At the DFT-PBEsol level, CuGaTe2 in R-3m shows a resistivity ρ at 300 K of 26.2 uOhm cm. According to DFT-HSE06, antiperovskite Ti3InN has a calculated energy gap of 0.00 eV.